First-principles data

W₁₈O₄₉ (violet tungsten oxide) (P2/m) was studied in HSE06, where its computed band gap equals 0.00 eV. CrB-type ZrAl (Cmcm) was studied in r²SCAN+rVV10, where its second-largest principal plasma energy ħω_p as a fraction of the largest equals 0.58, its solar absorptance αs (flat surface) equals 48 %, its luminous transmittance in daylight (10 nm film) equals 30 %, its plasmonic figure of merit −ε′/ε″ at 1550 nm equals 0.41, its 1550 nm reflectivity equals 67 % and its reflectivity difference ΔR between polarisations at λ = 1550 nm equals 26 points. Within Meep, on r²SCAN+rVV10 with the gap of HSE06, O9 P2 Te2 (Cc) is found to have a zone efficiency of a planar lens at 532 nm of 23.5 %. Within GGA-PBEsol, orthorhombic magnesium silicon nitride (Pna2₁) is found to have a magnetic moment per atom of 0.00 μB/atom. Ba2 F10 Fe3 (P2₁/c) was studied in r²SCAN+U, where its atomic volume equals 14.2 Å³ per atom. Within r²SCAN, Ba3 O7 Sn2 (I4/mmm) is found to have a density of 6.81 g cm⁻³, a decomposition energy (negative if stable) of -1 meV atom⁻¹ and a cohesive energy of 5.26 eV/atom. Within GGA-PBEsol, ordered TiGe₁.₅Si₀.₅ (Pmma) is found to have a phonon-limited resistivity along the most conductive direction at 300 K of 16.27 μΩ·cm, a maximum-to-minimum directional resistivity ratio of 3.01, a resistivity due to phonon scattering at 77 K, calculated with Ziman's formula of 2.01 μΩ·cm, a phonon-limited temperature coefficient of resistivity α (300 K) of 0.400 % per K, a Drude scattering time τ at 300 K of 25.2 fs and a DFT-PBEsol intraband plasma frequency of 3.02 eV. Ag2 Hg1 Sn1 Te4 (I4̄) was studied in r²SCANh, where its magnetic moment per atom equals 0.00 μB/atom. Within r²SCAN, Ca1 Ir2 Si2 (I4/mmm) is found to have an E_f of -1.02 eV/atom. Within r²SCAN+U, CuTiO3 (P-1) is found to have an E_f of -2.27 eV/atom. LiMn(PO4)(OH) (P-1) was studied in HSE06, where its computed minimum vertical gap between the valence and conduction bands equals 2.67 eV. Zr4N3 (R-3m) was studied in r²SCAN (remark: the magnetic order is undecided), where its magnetic moment per atom equals 0.09 μB/atom.